Calculated properties

- Ag7AuGa2Sb (Cm): LDA (remark: doubtful) mixing enthalpy with respect to C2/m Au8Ga2Sb and C2/m Ag8Ga2Sb -10.28 meV atom⁻¹